Simulation summary

crystal & case & method & largest atomic displacement in the host lattice [angstrom] & host strain energy E$_{strain}$ [eV] \\
\hline
atomic S on the Si-terminated tetragonal MoSi2(112) surface & S at its most stable site, 1.2 atoms/nm² & rev-vdW-DF2 & 0.34 & 0.44 \\